Simulation summary

Compound  Space group  System  Method  Remark  Result
gas-phase ion-pair formation e⁻ + NbO(OMe)2 → Nb(OMe)2⁺ + O⁻ + e⁻  -  -  PBE0-D3(BJ)//ωB97X-D3(BJ)  not checked against measurements  thermochemical threshold at 0 K 12.36 eV
bare Ru(0001)  -  F atom (in F5Mo; bonded to Mo, and to Ru of the surface; F-Mo 1.98 Å, F-surface Ru 2.17 Å; one of 2 alike) of the adsorbed product of the step MoF6 → MoF5* + F*, coverage 0.99 per nm²  r2SCAN ΔSCF on r2SCAN+rVV10 geometries  not checked against measurements; the product may have lower forms  F 1s BE shift (after adding the work function of the surface without adsorbates, reference: F attached to Mo in MoF6 vapor) -4.01 eV; F 1s initial-state shift vs. Mo-bound F in MoF6(g), adsorbate-free surface work function added -1.32 eV; core-hole screening part of the F 1s CLS relative to F bonded to Mo in an isolated MoF6 molecule, with the pre-adsorption surface work function added to the binding energy -2.69 eV
amorphous Ta2O5 surface with an OH density of 4.7 nm⁻²  -  reaction MoCl5 → MoCl4* + Cl* at a full inhibitor layer of acetylacetone (enol) (bound by Hacac + OH* → C5H7O2* + H2O; 3.1 per nm²), supercell area of 1.27 nm²  HSE06-D3(BJ)//r2SCAN+rVV10  not checked against measurements; from a constrained structure, not a true saddle; one patch of a glass that a learned potential made; other bonds change too; the slab has a lower form  ETS relative to the separated reactants -0.61 eV; reaction barrier from the adsorbed state 0.50 eV
aqueous [Zn(NH3)(H2O)5]²⁺  -  octahedral, singlet  B3LYP-D4/C-PCM with 12 explicit outer waters  -  Zn–NH₃ distance (mean) 2.104 Å; average Zn–O distance to the coordinated water molecules 2.173 Å; number of hydrogen bonds donated to outer-sphere water molecules 10; number of hydrogen bonds donated to the solute by outer-shell water molecules 4
3C-SiC  F-43m  Cu_{Si}, charge q = 0, 2S = 3, n_def = 1×10²⁰ cm⁻³  PBEsol (partly with r2SCAN force constants) + T-matrix and Boltzmann transport  the same calculation in r2SCAN missed its lab check; leaves out scattering by the defect's spin or reorientation; from a small supercell, whose images affect the defect strongly  average inverse relaxation time for phonon-defect scattering at 2 THz (force-constant change ΔK only) 0.11 ns⁻¹; average inverse relaxation time for phonon-defect scattering at 3 THz (force-constant change ΔK only) 0.59 ns⁻¹; average inverse relaxation time for phonon-defect scattering at 4 THz (force-constant change ΔK only) 2.1 ns⁻¹; average inverse relaxation time for phonon-defect scattering at 6 THz (force-constant change ΔK only) 23 ns⁻¹; average inverse relaxation time for phonon-defect scattering at 8 THz (force-constant change ΔK only) 120 ns⁻¹; average inverse relaxation time for phonon-defect scattering at 12 THz (force-constant change ΔK only) 90 ns⁻¹
Si(111), each top Si atom capped by one Cl, after adsorption of 6.9 Cl nm⁻²  -  reaction 1/2 Cl2(g) → Cl(surface), cell area 1.15 nm²  r2SCAN+rVV10  this method missed its lab check on metals; a rebuilt layer, which a real surface needn't reach  mean ΔE_rxn from zero up to this coverage -1.26 eV; mean ΔE_rxn from 5.2 nm⁻² up to this coverage -1.59 eV
substitutional F on the O site in amorphous Ga-Zn-O (Ga:Zn = 1:2)  -  O site originally coordinated by Ga (1.87 Å) and three Zn (1.99, 2.20 and 2.21 Å)  DD-PBE0  a learned potential made the glass; not checked against measurements; one site in one model  transition level (-/+) below Ec 0.44 eV
Si–O bond scission by HF in water for the SiH2(OH)–OSiH3 cluster model of hydrogen silsesquioxane (HSQ)  -  3 additional explicit water molecules, 1 M etchant, associative mechanism  ωB97M-V/SMD//B3LYP-D4  this method missed its lab check  relative electronic energy of the pre-reactive complex (separated reactants set to zero) -28.1 kJ mol⁻¹; Eel(TS1) − Eel(separated reactants) for Si–F bond formation with 2 H transfers -9.6 kJ mol⁻¹; ΔE_elec of the first intermediate (adduct) vs. separated reactants -20.8 kJ mol⁻¹; ΔE_elec of the H-transfer transition state TS2 vs. separated reactants -19.9 kJ mol⁻¹; ΔE_elec of INT2 (adduct) vs. separated reactants -29.2 kJ mol⁻¹; electronic energy of the third transition state (Si–O bond breaking) with respect to the separated reactants -24.8 kJ mol⁻¹
gaseous CF3C≡CF⁻  -  doublet, anion of: tetrafluoropropyne  ωB97X-D3(BJ)  -  carbon–fluorine bond length 1.379 Å; shortest C–C bond length 1.291 Å; longest C–C bond 1.454 Å
amorphous InGaZnO4  -  In atom (with a share of the trapped electrons; neighbours O at 2.09, 2.11, 2.18 and 2.39 Å; nearest metal In at 2.68 Å; 4.05 Å from the defect) at interstitial H (charge -1; as a hydroxyl; nearest metals Ga at 2.5 Å, Zn at 2.7 Å, In at 3.0 Å, In at 3.2 Å and Zn at 3.6 Å)  r2SCAN meta-GGA  such values missed their lab check, which had only other elements; a learned potential made the glass; metals trap two of the electrons, and in HSE06 such forms are almost never as stable as charge +1; includes a lasting rearrangement of the glass  indium-115 quadrupolar coupling C_Q -295 MHz; asymmetry parameter of the nuclear quadrupole interaction 0.78
aqueous reaction of the OH⁻ ion with Ti(OH)3-NHTi(OH)3 (a model cluster for the oxidised surface of titanium nitride) that breaks the Ti–N bond  -  3 extra explicit H2O, [etchant] = 1 M, hydrolysis pathway  ωB97M-V/SMD//B3LYP-D4  this method missed its lab check; the metal has fewer neighbors than in many solids, so may react far more easily than its film; the metal may hold too few waters; ωB97M-V's barriers on metals are below measured ones; forms with a further bridge, which can be much lower, were left out  ΔG‡ component at 25 °C from the electronic energy in vacuum 9.4 kJ mol⁻¹; continuum solvation correction ΔΔG_solv to the free-energy barrier at 25 °C 30.6 kJ mol⁻¹; contribution of the zero-point energy change to the free energy of activation at 25 °C -20.2 kJ mol⁻¹; thermal enthalpy correction to ΔG‡ (excluding ZPE) at 25 °C 3.9 kJ mol⁻¹; −TΔS‡ at 25 °C -9.0 kJ mol⁻¹
[TiO(H2O)5]²⁺ + C2H8O7P2 = [Ti(C2H7O7P2)(OH)(H2O)3]²⁺ + 2 H2O (aqueous)  -  ligand, in any protonation state: 1-hydroxyethane-1,1-diphosphonate  ωB97M-V/SMD//B3LYP-D4 with no outer waters  not checked against measurements, and ωB97M-V/SMD's mean absolute error on binding constants is 8.1 log units  log Keq at 25 °C 3.9; standard reaction Gibbs energy at 25 °C -22.2 kJ mol⁻¹
wurtzite GaN  P63mc  Be on Ga's site next to interstitial H, charge 0, C3v symmetry, atom: the defect's H, with 1 N as neighbours  r2SCAN meta-GGA  -  largest eigenvalue of the on-site force-constant matrix (all other atoms held fixed) 44.1 eV/Å²; on-site force constant along the intermediate principal axis (all other atoms fixed) 1.82 eV/Å²; smallest eigenvalue of the on-site force-constant matrix with all other atoms held fixed 1.81 eV/Å²; ΔZPE (H − D, harmonic approximation) 85 meV
Sr and Ti co-doped wurtzite AlN (8.33% and 8.33% of cation sites, respectively)  -  zero stress, one Al40Sr4Ti4N48 special quasirandom structure (SQS), single-domain  r2SCAN+rVV10  this method missed its lab check  d33 piezoelectric coefficient 7.0 pm/V; d31 piezoelectric coefficient -2.8 pm/V; d15 piezoelectric coefficient -3.7 pm/V; d33,f of a substrate-clamped film along the c axis 4.94 pm/V
Sn-for-Si substitution at the (110) twin boundary of MnP-structure NiSi  -  solute concentration per unit boundary area: 2.94 nm⁻²  LAK + Landauer transport  the same calculation in r2SCAN missed its lab check on pure metals' clean boundaries; may not be converged  increase in resistance-area product over the clean boundary 0.28 fΩ m²; area-normalized resistance 1.46 fΩ m²; mean electron reflection probability 46.7 %; ballistic Landauer conductance per unit area 0.3195 ×10¹⁵ S/m²
PdSi  Pnma  -  PBEsol + defect scattering theory  not checked against measurements; this defect holds the excess only below a site fraction of about 6e-03 at 400 °C  vacancy resistivity per at.% of Pd in excess of stoichiometry, dilute limit, for vacant Si sites 30.8 μΩ-cm; vacancy resistivity per at.% of Si in excess of stoichiometry, dilute limit, for vacant Pd sites 35.8 μΩ-cm
Mo  Im-3m  O trapped at a vacancy, nearest neighbors of O: 5 Mo  r2SCAN meta-GGA  -  Bader charge on O -1.19 e; oxygen atomic volume V from Bader partitioning 9.5 Å3
gaseous Cu(OAc)2  -  -  ωB97M-V//PBE0-D3(BJ)  -  ground-state spin multiplicity, M = 2S + 1 2
Cu(111) (clean surface)  -  surface Cu atom (bonded to 9 Cu, and to Br and Ge of the adsorbate; level with the adsorbate-free surface's top heavy atom; one of 2 alike) beside reacted GeBr4 (split into Br2Ge (on Cu) and 2 × Br (on Cu)), at a coverage of 1.14/nm²  r2SCAN on r2SCAN+rVV10 geometries  other products may be lower  ground-state Bader charge of Cu 0.07 e; Bader charge on core-ionised Cu, counting the hole's positive charge 0.58 e; peak-to-peak variation of the initial-state copper 2p3/2 shift among like atoms 0.08 eV
amorphous SiO2 surface with an OH density of 4.1 nm⁻²  -  HfCl4 adsorbed on a full inhibitor layer of dichlorodimethylsilane (bound by SiMe2Cl2 + H* → SiC2H6Cl* + HCl; 2.8 per nm²), less one molecule per cell,, supercell area of 1.45 nm²  rev-vdW-DF2//r2SCAN+rVV10  not checked against measurements; one patch of a glass that a learned potential made; the slab has a lower form  energy of molecular adsorption, with negative values meaning bound -0.68 eV
[Sr(OH)(H2O)7]⁺(aq)  -  distorted square antiprismatic, singlet  B3LYP-D4/C-PCM with no outer waters  -  O-H bond distance (most positive H) 0.970 Å; zero point energy EZP 459.5 kJ mol⁻¹; co-ordination number of the strontium centre 8
germanium (100) surface in the 2×1 reconstruction with one hydrogen atom at each end of every dimer  -  etch step (*Ge)2(*GeH)GeH + H2O(g) + H2O(g) → (*Ge)2(*GeH)Ge(OH) + H2(g) + H2O(g) (H2O replacing H, with a second H2O as the proton's relay), in-plane cell area of 1.28 nm²  RPBE//r2SCAN+rVV10  not checked against measurements  co-adsorption energy of the two reactant molecules (negative if bound) 0.09 eV; relative energy of the separated products (separated reactants = 0) 0.10 eV; reaction energy from separated reactants to adsorbed products 0.08 eV; total desorption energy of the two gaseous products 0.02 eV
free pair of neutral antimony and osmium atoms  -  lowest electronic state located, positive if the negative end points away from Os  scalar-relativistic r2SCAN  -  dipole moment at a separation of 1.5 Å -1.34 D; dipole moment at a separation of 1.6 Å -0.20 D; dipole moment at a separation of 1.8 Å 0.01 D; dipole moment at a separation of 2 Å -0.02 D; dipole moment at a separation of 2.2 Å -0.03 D
Ti-site W in amorphous Ti38B25N37  -  average over sites  RPBE on r2SCAN geometries  not checked against measurements; a learned potential made the glass; sites were chosen for an easy hop of the host's atom  solute–vacancy binding energy for an adjacent Ti vacancy (positive = attraction) -0.11 eV
amorphous SiN:H network in which H makes up 20% of the atoms (Si44N62H26 cell)  -  one N2 molecule, single-cell bottleneck, ring: 8 Si + 8 N, centre to nearest atom of unperturbed glass: 1.37 Å, shortest contact: N–H 2.02 Å  r2SCAN on r2SCAN+rVV10 geometries  not checked against measurements; the glass is a bond-switching model; for the intact gas, which may also react with the glass  activation energy for permeation, from the gas phase to the top of the easiest path through the glass 2.40 eV; migration barrier from the lowest-energy site to the highest saddle point on the most favorable path through the glass 2.00 eV
an isolated pair of neutral B and P atoms  -  lowest electronic state found, relative to the separate atoms  scalar-relativistic CCSD(T)  not checked against measurements  pair potential V(r) at r = 0.8 Å 53.90 eV; pair potential V(r) at r = 0.9 Å 35.05 eV; pair potential V(r) at r = 1 Å 21.60 eV; pair potential V(r) at r = 1.1 Å 12.06 eV; pair potential V(r) at r = 1.2 Å 5.641 eV; pair potential V(r) at r = 1.3 Å 1.554 eV
isolated Rh adatom on a 1T-HfS2 monolayer  -  surface reaction allowed  HSE06+D3(BJ)//r2SCAN+rVV10  the same calculation in r2SCAN+rVV10 missed its lab check; it reacts with the surface, and a lower structure may well be missing  binding energy relative to the free atom (positive = bound) 3.94 eV
isolated Au adatom on an unsupported 1T-ZrSe2 monolayer  -  -  HSE06 hybrid DFT  a charge is only barely stable  ground-state charge for electron chemical potential at midgap 1 e; largest stable q (signed) 1 e; lowest thermodynamically stable charge state -1 e
H/GaN(0001), with the reaction site excluded from the H coverage  -  reaction CH3* + H* → CH4(g) (recombinative desorption) at two neighbouring top atoms (B-CH3 and Ga-H), 3/4 ML H, 1.05 nm² supercell  rev-vdW-DF2//r2SCAN+rVV10  r2SCAN+rVV10 missed its lab check on barriers  Ea (relative to an intermediate) 2.18 eV; reverse barrier from an intermediate 2.45 eV
gas-phase dissociative electron attachment e⁻ + ZnMe(nBu) → ZnMe⁻ + nBu  -  -  B2GP-PLYP-D3(BJ)//ωB97X-D3(BJ)  not checked against measurements  thermochemical threshold at 0 K 2.11 eV
HfSb  Cmcm  r2SCAN-relaxed structure, a < b < c  r2SCAN + SOC  -  product of bulk resistivity and electron mean free path for current along a, with constant mean free path 26.1 ×10⁻¹⁶ Ω m²; b-axis ρ₀λ figure of merit in the constant-mean-free-path approximation 30.7 ×10⁻¹⁶ Ω m²; resistivity–mean free path product for transport along c, constant-λ approximation 36.0 ×10⁻¹⁶ Ω m²; ρλ (constant λ, from direction-averaged σ) 30.4 ×10⁻¹⁶ Ω m²
clean GaAs(001)-β2(2×4)  -  reaction Al(CH3)3(g) → Al(CH3)2* + CH3* (dissociative adsorption) at the two atoms of one dimer (bare As and bare As), the dimer is a top one, 2.55 nm² cell  RPBE//r2SCAN+rVV10  not checked against measurements  adsorption energy before reaction, E(adsorbed) − E(separated) -0.07 eV; energy change on going from the separated reactants to the product -0.26 eV